PBEsol run on ZnHfO3 in R-3 finished: crystal density = 8.495 g/cm³, mean nearest-neighbor separation = 2.028 Å, lattice parameter a = 5.321 Å, c-axis length = 13.96 Å, average nearest-neighbor distance at the 6-coordinate Zn site = 2.159 Å
PBEsol run on Sr5La in P4/mmm finished: crystal density = 3.320 g/cm³, mean nearest-neighbor separation = 3.981 Å, lattice parameter a = 4.055 Å, c-axis length = 17.55 Å, average nearest-neighbor distance at the 8-coordinate La site = 3.907 Å
PBEsol run on B2Mn in P6/mmm (remark: not the ground state) finished: crystal density = 5.772 g/cm³, mean nearest-neighbor separation = 1.890 Å, lattice parameter a = 2.971 Å, c-axis length = 2.881 Å, average nearest-neighbor distance at the 12-coordinate Mn site = 2.240 Å [expt.: density 5.3 g/cm³ (hexagonal, 298 K), a = 3.009, c = 3.037 Å (hexagonal)]
HSE06+D3 run on CSe2 in P42/mnm, 1 GPa finished: crystal density = 3.226 g/cm³, mean nearest-neighbor separation = 1.683 Å, minimum distance from C to any other atom = 1.683 Å
r2SCAN run on C5Mo2WZr2 in R3m finished: crystal density = 9.042 g/cm³, mean nearest-neighbor separation = 2.226 Å, lattice parameter a = 3.188 Å, c-axis length = 38.70 Å, average nearest-neighbor distance at the 6-coordinate Zr site = 2.316 Å
r2SCAN run on CoGeMo in P63/mmc, 6 GPa finished: crystal density = 9.801 g/cm³, mean nearest-neighbor separation = 2.460 Å, minimum distance from Mo to any other atom = 2.636 Å
r2SCAN+D3(BJ) run on SSe7Ti2W2 in P3m1 finished: crystal density = 6.947 g/cm³, mean nearest-neighbor separation = 2.522 Å, lattice parameter a = 3.362 Å, c-axis length = 25.60 Å, average nearest-neighbor distance at the 6-coordinate W site = 2.520 Å
r2SCAN run on CoNb5W4 in P4/mmm finished: crystal density = 12.79 g/cm³, mean nearest-neighbor separation = 2.759 Å, lattice parameter a = 3.211 Å, c-axis length = 15.86 Å, d_avg (W site to first-shell neighbours) = 2.896 Å
r2SCAN run on CLaMn2Si2Y in Cm finished: crystal density = 5.659 g/cm³, mean nearest-neighbor separation = 2.188 Å, lattice parameter a = 10.95 Å, unit-cell parameter b = 3.996 Å, c-axis length = 7.064 Å, β (conventional cell) = 129.6 °
r2SCAN run on Al3As5In4N2 in R3m finished: crystal density = 5.061 g/cm³, mean nearest-neighbor separation = 2.324 Å, lattice parameter a = 3.951 Å, c-axis length = 68.64 Å, average nearest-neighbor distance at the 4-coordinate N site = 2.257 Å
PBEsol run on CoFe3Ir4 in I4/mmm finished: crystal density = 16.71 g/cm³, mean nearest-neighbor separation = 2.575 Å, lattice parameter a = 3.729 Å, c-axis length = 14.23 Å, average nearest-neighbor distance at the 12-coordinate Ir site = 2.597 Å
PBEsol run on KLaTe4 in P4/nbm finished: crystal density = 5.454 g/cm³, mean nearest-neighbor separation = 3.023 Å, lattice parameter a = 6.869 Å, c-axis length = 8.884 Å, average nearest-neighbor distance at the 8-coordinate La site = 3.279 Å